Calculated properties

We ran GGA-PBE on ThHO [F-43m, #216] and found that its net magnetic moment is 0.0 μB/atom.
We ran r²SCAN on Na3FeO2 [P42/mnm, #136] and found that its formation energy is -1.2 eV/atom.